1. Pd–Ir pair (neutral atoms, isolated), lowest-lying electronic state obtained: scalar-relativistic r2SCAN highest occupied orbital energy (0.4 Å apart) -4.68 eV, highest occupied orbital energy (0.45 Å apart) -3.93 eV, highest occupied orbital energy (0.5 Å apart) -4.80 eV, highest occupied orbital energy (0.6 Å apart) -4.94 eV, highest occupied orbital energy (0.7 Å apart) -5.03 eV, highest occupied orbital energy (0.8 Å apart) -4.99 eV
2. the gas-phase reaction [La(OEt)3]2 → 2 La(OEt)3: a collision-limit estimate on ωB97M-V//PBE0-D3(BJ) (remark: not checked against measurements) log10 of an upper bound on the high-pressure rate constant in s⁻¹ (200 °C) -2.6, log10 of an upper bound on the high-pressure rate constant in s⁻¹ (300 °C) 1.8, log10 of an upper bound on the high-pressure rate constant in s⁻¹ (400 °C) 4.8
3. a-InGaZnO (In:Ga:Zn = 4:1:1), Zn atom (bonded to 4 O at 1.94 to 2.08 Å), defect-free quenched configuration #3: r²SCAN (remark: such values missed their lab check; a learned potential made the glass) quadrupole coupling C_Q of ⁶⁷Zn 14.5 MHz, field-gradient asymmetry η 0.87
4. amorphous In-Zn oxide (In:Zn = 1:3), O atom (bonded to 1 In and 3 Zn; 2.66 Å from the defect) at an O vacancy holding one H (charge -1; as H on metal; the missing O was bonded to 1 In and 3 Zn; nearest metals Zn at 1.5 Å, Zn at 1.7 Å, Zn at 1.8 Å, Zn at 2.6 Å and Zn at 2.9 Å): r²SCAN (remark: such values missed their lab check; a learned potential made the glass; metals trap two of the electrons, and in HSE06 such forms are almost never as stable as charge +1) quadrupole coupling C_Q of ¹⁷O -2.51 MHz, field-gradient asymmetry η 0.80
5. a-InGaZnO (In:Ga:Zn = 2:1:3), In atom (bonded to 5 O; to 4 O without the defect; 2.72 Å from the defect) at interstitial H (charge -1; as a hydroxyl; nearest metals Zn at 2.4 Å, Zn at 2.6 Å, In at 2.7 Å, In at 2.7 Å and Zn at 2.8 Å): r²SCAN (remark: such values missed their lab check, which had only other elements; a learned potential made the glass; it may ionize in a larger cell; metals trap two of the electrons, and in HSE06 such forms are almost never as stable as charge +1; includes a lasting rearrangement of the glass) quadrupole coupling C_Q of ¹¹⁵In -269 MHz, field-gradient asymmetry η 0.88
6. amorphous SiO2 with a methylated surface, used as a model of SiOCH, having 2.8 Si-CH3 and 1.4 OH per square nanometer, reaction O-H* + Al(iBu)3 → O-Al(iBu)2* + isobutane (Al(iBu)3 = triisobutylaluminium), in-plane cell area 1.45 nm², pressure of the gas 10 Pa: transition-state theory on ωB97M-V//r2SCAN+rVV10 (remark: not checked against measurements; one patch of a glass that a learned potential made; the slab may have a lower form) Arrhenius activation energy of desorption of the gaseous product (250 °C) 0.33 eV, log10 of the rate constant of desorption of the gaseous product in s⁻¹ (250 °C) 12.3
7. water-induced rupture of the Ge–Ge bond in the model germanium cluster Ge(GeH3)(OH)2-GeH3 with the aid of NH3 in aqueous medium, associative attack at 1 molar etchant, with 3 more water molecules included explicitly: LC-ωPBE-D3(BJ)/SMD//B3LYP-D4 (remark: this method missed its lab check; ωB97M-V's barriers for Ge and SiGe are far above those from measured etch rates) Gibbs energy barrier at 25 °C (largest rise from the reactants or any minimum reached first) 109.4 kJ/mol, log10 of the Eyring rate per bond in s⁻¹ (25 °C, 1 mol/L of etchant) -6.4
8. Cl substituting for Si at the coincidence interface of tetragonal MoSi2(110) with Ta-terminated WC-type TaN(0001), substituting for Si 0.2 Å from the interface plane, one solute atom per 0.71 nm², matched at 4:9 surface cells, rotated by 0.1°, TaN strained by 2.8% and 2.5%: r²SCAN (remark: not checked against measurements; an idealized interface, with no sites tried inside the TaN) segregation energy from a substitutional site in bulk MoSi2 (negative if bound) -1.44 eV
9. β-Si3N4(0001) slab terminated by 6.0 NH2 and 6.0 NH per square nanometer of surface, C atom (in C4H12NSi; bonded to 3 H and C; one of 2 alike) of the adsorbed product of the step N-H* + SiH2(NEt2)2 → N-SiH2(NEt2)* + HNEt2, surface coverage 0.67 nm⁻²: HSE06 ΔSCF on r2SCAN+rVV10 geometries (remark: its lab check passed, but had no case like this; the product may have lower forms) core-level C 1s binding energy (from the vacuum level of the adsorbate-free surface, calibrated to one measured line) 289.33 eV
10. an O vacancy in a stack of orthorhombic Hf0.5Zr0.5O2 between W(001) electrodes, 4.0 Å from the electrode's outer plane at interface 2, in the orthorhombic Hf0.5Zr0.5O2, at a site bonded to 1 Hf + 2 Zr, 7.5×10¹³ per cm²: HSE06 (remark: one site in one model; not checked against measurements) formation energy at the electrode's Fermi level (against O2 molecules) 5.99 eV, scavenging energy to move this site's O into the electrode (negative if favourable) (between the electrode's inner atoms) 6.03 eV, energy to move this site's O to the nearer interface (negative if favourable) 1.25 eV
11. R3m InGaZnO4 with 25% of the Zn atoms replaced by Y (3.1×10²¹ cm⁻³), periodically doped crystal, Ga and Zn segregated by layer, neutral dopants, cell held at the pristine r2SCAN size and shape, no spin-orbit interaction: TASK on r2SCAN geometries (remark: not checked against measurements) band velocity relative to the undoped band's (corrected for the array's band folding, at the Fermi surface) 1.01, spectral weight kept by the unfolded band (at the Fermi surface) 94 %, share of the band on Y (at the Fermi surface) 2.4 %, share of the band on the replaced atom before doping (at the Fermi surface) 1.9 %
12. elementary step SiBr2* + * → SiBr* + Br* on Mo(111): harmonic transition-state theory on optB88-vdW//rev-vdW-DF2 (remark: the same calculation in rev-vdW-DF2 missed its lab check on barriers; a reactant or product has no intact minimum; further bonds break past the saddle) log10 of the forward rate constant in s⁻¹ (200 °C) 12.2, log10 of the forward rate constant in s⁻¹ (300 °C) 12.3, log10 of the forward rate constant in s⁻¹ (400 °C) 12.3, log10 of the reaction probability per collision from the gas (300 °C) 0.0